Bi₂STeCl₂ (P3m1, no. 156), O replacing Cl (site 1 of 2), 1 in 8 by r2SCAN+D3(BJ) -> ΔE_sub 1.19 eV
Zr₂TiSe₃Te₃ (P3m1, no. 156), P replacing Se (site 3 of 3), 1 in 12 by r²SCAN (remark: doubtful: it includes the strain energy of another functional's geometry) -> ΔE_sub 1.90 eV
W₃VS₇Se (P3m1, no. 156), Te replacing Se, 1 in 4 by rVV10 -> ΔE_sub 0.98 eV
MgMnIn₄S₈ (R3m, no. 160), P replacing S (next to 3 In and 1 Mg), 1 in 16 by SevenNet-l3i5 (machine-learned potential) (remark: not the ground state) -> ΔE_sub 1.59 eV
Cu₂CdO₄ (I4₁/a, no. 88), Al replacing Cd, 1 in 4 by OFR2 (remark: doubtful: it includes the strain energy of another functional's geometry) -> ΔE_sub -3.05 eV
monoclinic Ba₂BiTaO₆, As replacing Bi, 1 in 4 by r²SCAN -> ΔE_sub -0.21 eV
PtCu₃ (I4/mmm, no. 139), Pd replacing Cu (site 2 of 2), 1 in 24 by mBEEF (remark: doubtful: it includes the strain energy of another functional's geometry) -> ΔE_sub 0.16 eV
Nb2MoO8 (P1), Zr substituting for Nb (site 2 of 2), 1 in 6 by optPBE-vdW (remark: doubtful: it includes the strain energy of another functional's geometry) -> ΔE_sub 0.26 eV
In₄S₃Se₂Te (Cm, no. 8), As replacing Se (site 1 of 2), 1 in 6 by rVV10 -> ΔE_sub 1.45 eV
Bi₃SbSeTe₅ (R3m, no. 160), I replacing Se, 1 in 4 by MACE-MPA-0+D3(BJ) (machine-learned potential) -> ΔE_sub -0.18 eV
TiS (P6̄m2, no. 187), Mo replacing Ti, 1 in 18 by HSE (remark: doubtful: it includes the strain energy of another functional's geometry) -> ΔE_sub 2.59 eV
RuCoNi₆Si₈ (Pm, no. 6), Ge replacing Si (site 7 of 8), 1 in 16 by GGA-PBEsol -> ΔE_sub 0.57 eV
Ca2Cu3O5 (Cmmm), Y substituting for Ca, 1 in 8 by GGA-PBEsol -> ΔE_sub -2.05 eV
Sr₂NiZn₂P₃ (P6₃/mmc, no. 194), Ba replacing Sr, 1 in 12 by DFT-LDA (remark: doubtful: it includes the strain energy of another functional's geometry) -> ΔE_sub 0.38 eV
V₅Se₄ (I4/m, no. 87), Lu replacing vanadium (12-fold site), 1 in 15 by r²SCAN -> ΔE_sub 1.15 eV
chalcopyrite AgInSe2 (I-42d), Bi substituting for Ag, 1 in 8 by GGA-PBEsol -> ΔE_sub 1.82 eV